Computed values

| Crystal | System | Functional | Remark | Harmonic wavenumber [cm-1] |
|---|---|---|---|---|
| α-cristobalite SiO2(101) with 4.9 single silanols per nm² | band of the O-H stretch of OH bonded to Hf (the highest in wavenumber of 3 such; one mode per cell) at the reacting site before the step Hf-O-H* + InMe3 → Hf-O-InMe2* + CH4 (earlier: HfCl4 binds at O-H and loses Cl as HCl, then H2O replaces the grafted group's Cl with OH, releasing HCl (three times)), 1.6 nm² cell | DFT-PBEsol | such values missed their lab check in r2SCAN+rVV10 | 3828 |